Compound  Space group  System  Theory  Remark  Result
güggenite (MgCu2O3)  -  -  MS-PBEl  -  DOS within ~0.4 eV of EF 0.364 states/eV per atom
VNbO4  P2/c  -  PBEsol+DMFT  -  largest paramagnetic-state d-shell local moment at long times 1.934 μB; largest instantaneous d-shell magnetic moment 2.146 μB
β1-K2UF6  -  -  r2SCAN  -  largest single-site spin moment (m_max) 1.944 μB
CoIn2  -  slab cut parallel to the (101) plane, ~8 Å thick, outermost Co replaced by Ni  vdW-DF2  -  E_vac − EF 4.31 eV
TaS2H  R3m  P-for-S substitution (site 1 of 2), 1 in every 14 substituted  LDA  doubtful: it includes the strain energy of another functional's geometry  substitutional energy 2.43 eV
FeCo3Ga2  P4/mmm  (1 1 0)-oriented surface, 4.0 Å thick  r2SCAN  doubtful: it includes the strain energy of another functional's geometry  surface energy σ 1.81 J m⁻²
Na3GaI4  I4/mmm  neutral Na-on-Ga antisite, 32-atom host supercell, chemical potentials taken from the elemental phases  vdW-DF-C09  doubtful: it includes the strain energy of another functional's geometry  formation enthalpy -1.91 eV
CdBr2  R-3m  nanosheet, 1-layer  HSE06+D3  -  VBM depth below vacuum 8.10 eV